{"formula": "ordered WS0.5Te0.5Se", "sg": "Cm", "xc": "rVV10", "remark": "doubtful: it relaxed to a cell whose proportions differ from the given one's by over 8%", "formation energy [eV per atom]": -0.42}
{"formula": "hcp rhodium", "sg": "P63/mmc", "case": "at 8 GPa", "xc": "DFT-LDA", "resistivity times mean free path, ρλ (along c) [10⁻¹⁶ Ω m²]": 2.575}